According to PBEsol on rescaled r2SCAN geometries, a S_i center in MoN in Pnma, No. 62 (most stable site, S taken from S2 gas) (remark: not checked against measurements; the defect's cell may have distorted, which slightly raises its energy; the small cell strains the interstitial, raising its energy) has a solution energy (without zero-point energy) of 3.39 eV and a solution energy (with zero-point energy from r2SCAN) of 3.44 eV.

According to optB86b-vdW on r2SCAN geometries, Ru on Ti's site in TiSi2 in Cmcm (remark: not checked against measurements) has a solution energy (against bulk Ru and bulk Ti) of 2.00 eV.

At the r²SCAN level, Sn on N's site in Ta4N3 in I4/mmm (vacancy-ordered rock-salt structure, the lowest of the inequivalent sites) (remark: not checked against measurements; the ideal crystal is unstable in this method) shows a solution energy (against bulk Sn and N2) of 10.50 eV.

At the r²SCAN level, Ca on Si's site in TiSi in Pnma (remark: not checked against measurements) shows a solution energy (against bulk Ca and bulk Si) of 5.11 eV.

According to r2SCAN+rVV10 on r2SCAN geometries, an extra Co atom in organosilicate glass (SiCOH) with CH2 as a quarter of its bridges (charge +2, Fermi level at mid-gap, mean over cells' lowest sites) (remark: not checked against measurements; the glass is a bond-switching model) has a solution energy (against bulk Co) of 4.92 eV and a solution energy (against a free Co atom) of 0.02 eV.

At the optB86b-vdW on r2SCAN geometries level, a Pt_Zr center in ZrSi2 in Cmcm, No. 63 (rich limits set by the pure elements or spontaneous vacancies, ignoring other compounds) (remark: not checked against measurements) shows a solution energy (Zr-rich, Pt from bulk Pt) of 2.52 eV and a solution energy (Si-rich, Pt from bulk Pt) of 0.51 eV.

At the RPBE on r2SCAN geometries level, V on Ni's site in Ni3Si in Pm-3m (remark: not checked against measurements) shows a solution energy (against bulk V and bulk Ni) of 0.51 eV.

According to PBE0-D3(BJ) on r2SCAN+rVV10 geometries, one H2 molecule in amorphous Na2Si2O5 (at one cell's lowest site, centred 2.47 Å from the nearest atom of the undisturbed glass, closest contact H to O 2.36 Å) (remark: not checked against measurements; a learned potential made the glass; bonds of the glass change) has a solution energy (from the free gas, negative if bound) of -0.16 eV.

At the PBEsol on rescaled r2SCAN geometries level, the bound Cl–vacancy pair, with the vacancy on the Si site, in Pd2Si in P-62m, No. 189 (the lowest of the inequivalent Si sites, Cl next to 9 Pd, including the vacancy's formation, Cl taken from HCl with release of H2, removed Si referred to the pure element) (remark: not checked against measurements) shows a solution energy (without zero-point energy) of 3.62 eV and a solution energy (with zero-point energy from r2SCAN) of 3.60 eV.

According to PBEsol on rescaled r2SCAN geometries, a P_i center in RhAl in Pm-3m, No. 221 (most stable site, P next to 2 Al and 4 Rh, P taken from P2 gas) (remark: not checked against measurements; the small cell strains the interstitial, raising its energy) has a solution energy (without zero-point energy) of 4.32 eV and a solution energy (with zero-point energy from r2SCAN) of 4.38 eV.

According to r²SCAN, the bound B–vacancy pair, with the vacancy on the C site, in ZrC in Fm-3m, No. 225 (B next to 6 Zr, including the vacancy's formation, B taken from B2H6 with release of H2, removed C referred to the pure element) (remark: not checked against measurements) has a solution energy (without zero-point energy) of 1.41 eV and a solution energy (with zero-point energy) of 1.07 eV.

According to RPBE on r2SCAN geometries, a Sb_Ti center in Ti2N in P4_2/mnm, No. 136 (remark: not checked against measurements; may not be converged with the cell's size) has a solution energy (against bulk Sb and bulk Ti) of 4.24 eV.